monoclinic K5H3F2 [C2/m, no. 12] by DFT (r2SCAN) -> average volume per atom 20.7 Å³/atom
Y2Pt4AlSn3 [P-4m2] by DFT (r2SCAN) -> average volume per atom 20.9 Å³/atom